With ωB97M-V/SMD//B3LYP-D4, we obtain for the first TS of the aqueous Si(GeH₃)F₂-GeH₃ + HF reaction (Si-Ge bond breaking, cluster model of SiGe) (3 further explicit waters, etchant at 1 mol/L, associative path; at this point: Si-F forms and H transfer) a Si-Ge WBO (bond to leaving group) of 0.94, a partial charge on the central Si from IAO population analysis of 1.21 e, an IAO atomic charge on the departing Ge atom of 0.20 e and a Wiberg bond index of the forming Si–F bond of 0.14.
Calculations on the gas-phase dissociative ionization e⁻ + AlH2(NHMe) → AlH(NHMe) + H⁺ + 2 e⁻ with B2GP-PLYP-D3(BJ)//ωB97X-D3(BJ) (remark: not checked against measurements) yield a thermodynamic threshold energy at 0 K of 17.14 eV.
With scalar-relativistic CCSD(T), we obtain for a free pair of neutral selenium and tin atoms (lowest electronic state found, relative to the separate atoms) (remark: not checked against measurements) a two-body interaction energy at 1.2 Å separation of 78.12 eV, a two-body interaction energy at 1.3 Å separation of 50.42 eV, a two-body interaction energy at 1.4 Å separation of 32.10 eV, a two-body interaction energy at 1.5 Å separation of 19.67 eV, a two-body interaction energy at 1.6 Å separation of 11.16 eV and a two-body interaction energy at 1.8 Å separation of 1.399 eV.
With r2SCAN on r2SCAN+rVV10 geometries, we obtain for an F atom (bonded to C) of gaseous fluoromethane (CH3F) (isolated molecule) a Q_Bader of F (ground state) of -0.67 e and a F Bader charge (core-hole state, incl. hole charge) of 0.09 e.
With r2SCAN on rescaled PBEsol geometries, we obtain for a self-supporting film (orientation (0001), thickness 1.19 nm) of Co (P6₃/mmc) (6 atomic layers) (remark: a lower magnetic state may have been missed) a g(EF), electronic density of states per atom at the Fermi level of 0.438 states/(eV atom).
With r2SCAN-D4/SMD//B3LYP-D4 with no outer waters, we obtain for the aqueous conversion of [Ti(C6H5O7)(OH)3]²⁻ (distorted octahedral, singlet, ligand bound by 1 alcohol O and 2 carboxyl O, protonated at carboxyl O) to [Ti(C6H5O7)(OH)3]²⁻ (octahedral, singlet, ligand bound by 1 alcohol OH and 2 carboxyl O, protonated at coordinated alcohol O) (ligand, in any protonation state: citrate) (remark: not checked against measurements) a Gibbs energy change under standard-state conditions at 25 °C of 3.7 kJ/mol.
With r2SCAN-D4//ωB97X-D3(BJ), we obtain for the gas-phase EI fragmentation Si(O)HBr + e⁻ → [SiOBr]⁺ + H + 2e⁻ (remark: not checked against measurements) a thermodynamic threshold energy at 0 K of 12.47 eV.
Calculations on a free pair of neutral tellurium and bismuth atoms (lowest electronic state found, relative to the separate atoms) with scalar-relativistic PBE0 (remark: not checked against measurements) yield a two-body interaction energy at 0.4 Å separation of 9203.3 eV, a two-body interaction energy at 0.45 Å separation of 6482.0 eV, a two-body interaction energy at 0.5 Å separation of 4726.8 eV, a two-body interaction energy at 0.6 Å separation of 2667.4 eV, a two-body interaction energy at 0.7 Å separation of 1559.6 eV and a two-body interaction energy at 0.8 Å separation of 956.5 eV.